Computed values

Within PBEsol, Ta2O5 (Pbam, no. 55) (-3% (001) biaxial strain, out-of-plane dimension fixed) (remark: without LO-TO splitting) is found to have a highest phonon wavenumber at q = 0 (without LO–TO splitting) of 1036 cm⁻¹.
An isolated sheet of SnPbSSe (isotropic in-plane strain of +2.25%) was studied in LDA, where its hole effective mass (harmonic mean over directions) equals 0.198 m0, its ΔE vs. the undeformed cell equals 10.82 meV/atom and its mean in-plane 2D stress (positive = tensile) equals 1.788 N/m.